DFT results

MgO$_6$Sr$_2$Te [C2/m, no. 12] by PBEsol => G$_{Hill}$ 49.81 GPa, polycrystalline Young's modulus (Hill) 132.5 GPa, isotropic Poisson ratio (VRH) 0.330, polycrystalline longitudinal sound velocity 5.895 km s⁻¹, transverse wave speed c$_T$ in a polycrystalline solid 2.969 km s⁻¹
AlPSe$_3$ [C2/m, no. 12] by MACE-MPA-0+D3(BJ) (machine-learned potential) => G$_{Hill}$ 8.70 GPa, polycrystalline Young's modulus (Hill) 22.63 GPa, isotropic Poisson ratio (VRH) 0.300
Nb$_3$Ru$_4$Ta [Imm2, no. 44] by PET-OMAD-S (machine-learned potential) => G$_{Hill}$ 49.51 GPa, polycrystalline Young's modulus (Hill) 139.0 GPa, max. Γ phonon freq. (computed cell) 232.1 cm⁻¹, E$_{mix}$ (ref. TaRu and NbRu, both Cmmm) -0.109 meV/atom, isotropic Poisson ratio (VRH) 0.404, polycrystalline longitudinal sound velocity 5.145 km s⁻¹
Mg$_3$SeTe$_2$ [I$\bar{4}$m2, no. 119] by PET-MAD-S 1.6+D3(BJ) (machine-learned potential) => G$_{Hill}$ 14.84 GPa, polycrystalline Young's modulus (Hill) 39.66 GPa, single-crystal elastic constant C11 64.18 GPa, single-crystal elastic constant C12 22.08 GPa, single-crystal elastic constant C13 34.58 GPa, single-crystal elastic constant C33 52.22 GPa
BaCa$_2$O$_3$ [Immm, no. 71] by MACE-MPA-0 (machine-learned potential) => G$_{Hill}$ 50.46 GPa, polycrystalline Young's modulus (Hill) 126.6 GPa, isotropic Poisson ratio (VRH) 0.254, polycrystalline longitudinal sound velocity 5.917 km s⁻¹, transverse wave speed c$_T$ in a polycrystalline solid 3.398 km s⁻¹, Debye temperature derived from elastic moduli 438.6 K
BGa$_3$In$_2$Sb$_6$ [Pmm2, no. 25] by PET-OMat-S (machine-learned potential) => G$_{Hill}$ 24.58 GPa, polycrystalline Young's modulus (Hill) 62.67 GPa, isotropic Poisson ratio (VRH) 0.275, hardness (Vickers, empirical estimate) 3.712 GPa, polycrystalline longitudinal sound velocity 3.803 km s⁻¹, transverse wave speed c$_T$ in a polycrystalline solid 2.119 km s⁻¹
RbKTe5 [Cm] by PET-OMat-S (machine-learned potential) => G$_{Hill}$ 6.62 GPa, polycrystalline Young's modulus (Hill) 16.79 GPa, isotropic Poisson ratio (VRH) 0.267, polycrystalline longitudinal sound velocity 2.154 km s⁻¹, transverse wave speed c$_T$ in a polycrystalline solid 1.214 km s⁻¹, Debye temperature derived from elastic moduli 117.3 K
AgHf$_2$NZr [P4/mmm, no. 123] by PET-OMat-S (machine-learned potential) => G$_{Hill}$ 76.56 GPa, polycrystalline Young's modulus (Hill) 197.3 GPa, single-crystal elastic constant C11 280.1 GPa, single-crystal elastic constant C12 103.9 GPa, single-crystal elastic constant C13 90.26 GPa, single-crystal elastic constant C33 273.2 GPa